Compound & System & Method & Nearest-neighbour C_ads–Ir_surf distance [angstrom] & d$_{max}$(Ir-C) within the adsorbate [angstrom] & Longest C–C bond in the adsorbed species [angstrom] \\
\hline
Ir(C2H4)2Cp adsorbed on Ir(211) precovered with 7.7 O per nm² & 1.82 nm² cell & rev-vdW-DF2 & 2.22 & 2.25 & 1.49 \\